Simulation summary

compound	space group	system	method	remark	result
cubic Ti₆Ir₇Al₁₆	Fm3̄m	Sn-for-Al substitution (Sn_Al) (9-fold site), 1 in 16	r²SCAN	-	N(E) within ~0.4 eV of EF 0.377 states/eV per atom
orthorhombic Zr₄Co₂FeNiIn₂	Amm2	-	r²SCAN	-	N(E) within ~0.4 eV of EF 0.840 states/eV per atom
monoclinic Ge₅Sn₇	Cm	As-for-Sn substitution (As_Sn) (site 2 of 7), 7.14% As	PBE	-	N(E) within ~0.4 eV of EF 0.231 states/eV per atom
rhombohedral InGaNAs	R3m	neutral interstitial Ga (Gaᵢ), under -1% of biaxial strain in the (0001) plane (on the ordered crystal's own axes), 28-atom cell	PBEsol	-	N(E) within ~0.4 eV of EF 0.117 states/eV per atom
orthorhombic Pt₁₀TlInAsP	Pmm2	-	PBE	-	N(E) within ~0.4 eV of EF 0.246 states/eV per atom
β-brass (CuZn)	Pm-3m	Fe substituting for Cu, 25% Fe	PBEsol	-	N(E) within ~0.4 eV of EF 0.338 states/eV per atom; spin polarization ratio near the Fermi energy 16.84 %; total magnetic moment per cell 0.844 μ_B; maximum spin magnetic moment on a single atom 1.196 μ_B
cubic Re₃MoO₁₂	Im3̄m	neutral Re vacancy (V_Re), 32-atom cell	PBEsol	doubtful	N(E) within ~0.4 eV of EF 0.423 states/eV per atom
rhombohedral GeSb₂Te₄	R3̄m	neutral interstitial Te (Teᵢ), 28-atom cell	PBEsol	-	N(E) within ~0.4 eV of EF 0.477 states/eV per atom
tetragonal LaNiSi	I4₁md	neutral Ni vacancy (V_Ni), 30-atom cell	PBE	-	N(E) within ~0.4 eV of EF 0.809 states/eV per atom
anti-Th3P4-type La₄Sb₃	-	Pb-for-Sb substitution (Pb_Sb), 8.33% Pb	PBE	-	N(E) within ~0.4 eV of EF 0.838 states/eV per atom
rock-salt LaO	Fm3̄m	-	PBE	-	N(E) within ~0.4 eV of EF 0.461 states/eV per atom
Sn4Ge3Si3	Imm2	Al substituting for Sn (next to 2 Si and 2 Sn), 25% Al	LAK	-	N(E) within ~0.4 eV of EF 0.147 states/eV per atom
trigonal ordered TiS₀.₅Se₀.₇₅Te₀.₇₅	P3m1	As-for-Te substitution (As_Te) (site 3 of 3), 1 in 9	LDA	-	N(E) within ~0.4 eV of EF 0.719 states/eV per atom
CuSn3O4	P4mm	Al substituting for Sn (site 3 of 3), 8.33% Al	r²SCAN+rVV10	-	N(E) within ~0.4 eV of EF 0.113 states/eV per atom
RbKBa6	P-6m2	-	r²SCAN+D4	-	N(E) within ~0.4 eV of EF 1.530 states/eV per atom
Mg2AlIn	P2/m	neutral Al-on-Mg antisite (next to 4 Al, 2 In and 6 Mg), 32-atom cell	PBEsol	-	N(E) within ~0.4 eV of EF 0.401 states/eV per atom